- indium gallium zinc oxide [P2/m], H_i–Zn_Ga, Ga/Zn row ordering, q = 0: DFT (r2SCAN) (remark: such values missed their lab check) initial-state O 1s binding-energy shift from the perfect crystal (one atom 4.9 Å from the defect's centre) -0.17 eV, initial-state O 1s binding-energy shift from the perfect crystal (one atom 5.1 Å from the defect's centre) 0.19 eV
- CCHCHCC/Cu(111): RPBE//rev-vdW-DF2 (remark: the same calculation in rev-vdW-DF2 missed its lab check) formation energy (against CH4(g) and H2(g)) 9.84 eV
- a-In–Ga–Zn–O with cation ratio In:Ga:Zn = 10:1:1, O atom (bonded to 2 In and 1 Ga; 3.33 Å from the defect) at an O vacancy holding one H (charge -1; as H on metal; the missing O was bonded to 3 In; nearest metals In at 2.1 Å, In at 2.1 Å, In at 3.1 Å, In at 3.6 Å and Ga at 3.7 Å): DFT (r2SCAN) (remark: such values missed their lab check; a learned potential made the glass; it may ionize in a larger cell; metals trap two of the electrons, and in HSE06 such forms are almost never as stable as charge +1; includes a lasting rearrangement of the glass) quadrupole coupling C_Q of ¹⁷O 5.25 MHz, field-gradient asymmetry η 0.73
- SiBr4 in solid form, molecular crystal, SG P21/c, 4 f.u./primitive cell: PBE0-D4//rev-vdW-DF2 (remark: the same calculation in rev-vdW-DF2 missed its lab check on differences between like compounds) static sublimation energy (no vibrations) 69.3 kJ/mol, sublimation enthalpy at 298 K 64.5 kJ/mol, D4 dispersion part of the static sublimation energy 78.1 kJ/mol
- Nb segregated at the Σ7 (21-30)[0001] symmetric tilt grain boundary in hcp Ru, Γ = 1/0.61 atoms/nm²: RPBE (remark: only its sign in r2SCAN was checked against measurements; the host has moments that may be an artifact) Rice-Wang change in the work of separation per solute atom (negative if embrittling) (solute left where the cleavage finds it) 0.50 eV
- bare (100) face of TiN, reaction Ru(EtCp)2 → C14H17Ru* + H* (by C-H scission, on the surface's metal atoms; Ru(EtCp)2 = bis(ethylcyclopentadienyl)ruthenium) at a full inhibitor layer of ethanol (bound by EtOH → C2H5O* + ½ H2; 6.7 per nm²), 1.78 nm² slab cell, gas phase at 10 Pa: transition-state theory on rev-vdW-DF2//r2SCAN+rVV10 (remark: not checked against measurements; assumes that the H is carried off; no saddle was found; other bonds change too; the products lie above the transition state; with estimated vibrations) log10 of the net rate per site in s⁻¹, ignoring competing reactions (150 °C) -24.2, log10 of the net rate per site in s⁻¹, ignoring competing reactions (250 °C) -19.8, log10 of the net rate per site in s⁻¹, ignoring competing reactions (350 °C) -16.7
- polar orthorhombic (Pca21) ZrO2 with La on 12.5% of the cation sites and F on 6.25% of the anion sites, stress-free, one quasi-random Zr28La4O60F4 cell, single domain, axis 1 the long one and 3 along the polarization as counted from fluorite: DFT-LDA (remark: not checked against measurements) elastic constant C44 78 GPa, elastic constant C55 76 GPa, elastic constant C66 98 GPa
- Ge(100)-(2×1), with one OH and one H on each dimer, and every OH on the same side of the row, cell's unreacted Ge-H bonds (3, held in place) around the step O-H* + MoO2Cl2 → O-MoO2Cl* + HCl, 1.3 nm² cell: PBEsol Born charges (remark: not checked against measurements; rough, from few k-points) summed infrared intensity of their stretches (before the step, field normal to the surface) 58 km/mol